First-principles data

Task: estimate the HSE06 result for the (11-20) surface of AuAlS2 (space group R-3m) (thickness t = 12.3 Å).
Answer: electron affinity 3.82 eV

Task: estimate the HSEsol result for the (001) surface of Cs2CaF4 (space group I4/mmm) (thickness t = 7.4 Å).
Answer: electron affinity 0.52 eV

Task: estimate the r2SCAN+SOC result for the (001) surface of scheelite YLF (thickness t = 13.3 Å).
Answer: electron affinity 1.31 eV

Q: What does WC give for the (010) surface of Ba2Si (dibarium silicide) (space group Pnma) (thickness t = 13.2 Å)?
A: The electron affinity is 0.94 eV.

Q: What does r2SCAN give for the (10-10) surface of Ca2CdO3 (space group P-3m1) (thickness t = 5.9 Å)?
A: The electron affinity is 2.90 eV.

Q: What does PBEsol give for a sheet of In6TeS2Se3 (remark: doubtful)?
A: The electron affinity is 4.27 eV.

Q: What does sX-LDA give for the (100) surface of CaY2As2 (space group P4/mbm) (thickness t = 7.8 Å) (remark: doubtful: this k-mesh is coarse for a metal)?
A: The electron affinity is 3.54 eV.

Q: What does HSE06 give for the (100) surface of FrCuO2 (space group Cmcm) (8.2 Å film)?
A: The electron affinity is 2.11 eV.

Q: What does LDA give for a sheet of GeRhTe3 (space group R-3) (2 layers)?
A: The electron affinity is 4.68 eV.

Q: What does PBEsol give for a free-standing 2D crystal of MoReS4?
A: The electron affinity is 4.38 eV.

Task: estimate the vdW-DF2 result for the (001) surface of SnO2 (tin dioxide) (space group Pnma) (thickness t = 5.6 Å).
Answer: electron affinity 6.56 eV
In the lab, SnO2 (P42/mnm) shows an electron affinity of 4.9 eV.

Task: estimate the MS1 result for substitutional Br on the Se site (BrSe) in a sheet of NiSe2 (nickel diselenide) (Br doping level: 5.56%).
Answer: electron affinity 4.99 eV